Calculated properties

| compound | system | functional | remark | result |
|---|---|---|---|---|
| Mo substituting for one Si atom at a depth of 2.8 Å in Si/Ti-terminated C54-TiSi2(131) | axes a < b < c | rev-vdW-DF2 | this method missed its lab check on pure metals | Mo_Si defect formation energy with chemical potentials from solid Mo and solid Si 1.27 eV; energy of the impurity at this site relative to the same kind of site 4.6 Å deep (negative means more stable here) -0.42 eV |
| Al/Ir-terminated IrAl(110) with one Ir atom 2.3 Å below the surface replaced by Pd | - | rev-vdW-DF2 | this method missed its lab check on pure metals | Pd_Ir defect formation energy with chemical potentials from solid Pd and solid Ir 0.01 eV; energy of the impurity at this site relative to the same kind of site 4.4 Å deep (negative means more stable here) -0.36 eV |
| Ag substituting for one Al atom at a depth of 5.7 Å in Al-terminated NiAl(100) | - | rev-vdW-DF2 | this method missed its lab check on pure metals; the clean slab may be magnetic | Ag_Al defect formation energy with chemical potentials from solid Ag and solid Al 1.69 eV |
| Si/Ti-terminated Ti5Si3(0001) with one Ti atom 5.1 Å below the surface replaced by In | - | r²SCAN+rVV10 on rescaled rev-vdW-DF2 geometries | the same calculation in rev-vdW-DF2 missed its lab check on pure metals; the slab may have a lower magnetic state | formation energy of substitutional In at the Ti site relative to InH3(g) − 3/2 H2(g) and Ti(s) -0.15 eV |
| Al/Rh-terminated RhAl(110) with one Al atom 4.3 Å below the surface replaced by Ir | - | rev-vdW-DF2 | this method missed its lab check on pure metals | Ir_Al defect formation energy with chemical potentials from solid Ir and solid Al 3.66 eV |
| single H-for-Al substitution in the surface plane of RuAl(110) with mixed Al/Ru termination | H sits at the side of the vacancy, whose formation is included | r²SCAN+rVV10 on rescaled rev-vdW-DF2 geometries | the same calculation in rev-vdW-DF2 missed its lab check on pure metals; the slab may have a lower magnetic state | E_subst(H_Al) relative to ½ H2(g) and Al(s) 2.70 eV; energy of the impurity at this site relative to the same kind of site 4.2 Å deep (negative means more stable here) -1.47 eV |
| Si/Ti-terminated TiSi(210) with one Si atom 3.4 Å below the surface replaced by P | axes b < c < a | BEEF-vdW on rescaled rev-vdW-DF2 geometries | the same calculation in rev-vdW-DF2 missed its lab check on pure metals | formation energy of substitutional P at the Si site relative to PH3(g) − 3/2 H2(g) and Si(s) -0.70 eV; energy of the impurity at this site relative to the same kind of site 5.0 Å deep (negative means more stable here) -0.07 eV |
| Si-terminated hexagonal MoSi2(10-11) with I in place of one Si atom 4.5 Å below the surface | - | RPBE on rescaled rev-vdW-DF2 geometries | the same calculation in rev-vdW-DF2 missed its lab check on pure metals | E_sub (I from HI(g) − ½H2(g), Si to Si(s)) 5.01 eV |
| one rhodium atom replacing a host atom 3.4 Å beneath the (100) face of ferromagnetic nickel | - | BEEF-vdW on rescaled rev-vdW-DF2 geometries | the same calculation in rev-vdW-DF2 missed its lab check on pure metals | Rh-for-Ni substitutional energy E_subst (reference states: pure solid Rh, pure ferromagnetic solid Ni) 0.11 eV; energy of the impurity at this site relative to the same kind of site 5.2 Å deep (negative means more stable here) 0.00 eV |
| Zr substituting for one Al atom at a depth of 5.4 Å in Al-terminated Al3Ti(110) | - | RPBE on rescaled rev-vdW-DF2 geometries | the same calculation in rev-vdW-DF2 missed its lab check on pure metals | Zr_Al defect formation energy with chemical potentials from solid Zr and solid Al 1.17 eV |
| Mg_Zr defect 4.6 Å beneath the Si-terminated (021) surface of ZrSi2 | axes c < a < b | rev-vdW-DF2 | this method missed its lab check on pure metals | Mg_Zr defect formation energy with chemical potentials from solid Mg and solid Zr 3.03 eV |
| substitutional Sn on the Ti site in amorphous Ti35Al15N50 | mean over sites | DFT (r2SCAN) | not checked against measurements; a learned potential made the glass | substitutional formation energy referenced to bulk Sn and bulk Ti 4.27 eV |
| substitutional Bi on the Ni site in amorphous Ni60Nb40 | mean over sites | RPBE on r²SCAN geometries | not checked against measurements; a learned potential made the glass; only 2 sites gave a value | substitutional formation energy referenced to bulk Bi and bulk Ni 2.01 eV |
| one Sc dopant at a first-layer Mo lattice site of the Mo(100) slab | - | rev-vdW-DF2 | this method missed its lab check on pure metals; run without spin, though it may be magnetic | Sc_Mo defect formation energy with chemical potentials from solid Sc and solid Mo -1.78 eV; energy of the impurity at this site relative to the same kind of site 4.6 Å deep (negative means more stable here) -2.11 eV |
| substitutional Bi on the Ti site in amorphous Ti47N33O20 | mean over sites | PBEsol on r²SCAN geometries | not checked against measurements; a learned potential made the glass | substitutional formation energy referenced to bulk Bi and bulk Ti 6.49 eV |
| one scandium atom incorporated in MnP-type RhSi at the rhodium lattice site 3.3 Å below the (011) surface terminated by silicon | axes b < a < c | r²SCAN+rVV10 on rescaled rev-vdW-DF2 geometries | the same calculation in rev-vdW-DF2 missed its lab check on pure metals | Sc_Rh defect formation energy with chemical potentials from solid Sc and solid Rh 1.02 eV |